Calculations on Ge [Fd3̄m, no. 227] (under [111] uniaxial compressive stress) with r²SCAN yield a true compressive stress (at 0.8% compressive strain) of 1.20 GPa, a true compressive stress (at 2% compressive strain) of 3.09 GPa, a true compressive stress (at 4% compressive strain) of 6.39 GPa, a true compressive stress (at 6% compressive strain) of 9.64 GPa, a true compressive stress (at 8% compressive strain) of 12.6 GPa and a true compressive stress (at 10% compressive strain) of 15.6 GPa.
With r²SCAN, we obtain for AlN [P6₃mc, no. 186] (wurtzite, uniaxial compression along [101̄0], all other stress components relaxed) a true compressive stress (at 12% compressive strain) of 34.3 GPa, a true compressive stress (at 14% compressive strain) of 35.3 GPa, a true compressive stress (at 15% compressive strain) of 35.0 GPa and a true compressive stress (at 16% compressive strain) of 32.4 GPa.
Calculations on Cu [Fm3̄m, no. 225] (under [100] uniaxial compressive stress) with r²SCAN yield a true compressive stress (at 0.8% compressive strain) of 0.63 GPa, a true compressive stress (at 2% compressive strain) of 1.48 GPa, a true compressive stress (at 4% compressive strain) of 2.59 GPa, a true compressive stress (at 6% compressive strain) of 3.33 GPa, a true compressive stress (at 7% compressive strain) of 3.58 GPa and a true compressive stress (at 7.5% compressive strain) of 3.63 GPa.
Calculations on W [Im-3m] (in compression along [100], other stresses relaxed) with r²SCAN yield a true compressive stress (at 0.8% compressive strain) of 3.79 GPa, a true compressive stress (at 2% compressive strain) of 9.66 GPa, a true compressive stress (at 4% compressive strain) of 19.9 GPa, a true compressive stress (at 6% compressive strain) of 30.5 GPa, a true compressive stress (at 8% compressive strain) of 41.5 GPa and a true compressive stress (at 10% compressive strain) of 50.2 GPa.